DFT results

crystal & space group & system & functional & result \\
\hline
PuSI & Pmmn & - & hybrid DFT (HSE06) & theoretical band gap 1.7 eV \\
Sn₆PTe₃S₂ & C2/m & Sn-119 Mossbauer data & r2SCAN+rVV10 & mean isomer shift against CaSnO3 or SnO2 3.35 mm/s \\
Ba₃Pd₂Ga₄ & P6̄m2 & - & DFT (r2SCAN) & theoretical band gap 0.0 eV \\
ZrOS & P213 & - & DFT (r2SCAN) & elastic constant (C11) 217 GPa; elastic constant (C12) 106 GPa; elastic constant (C44) 60.4 GPa \\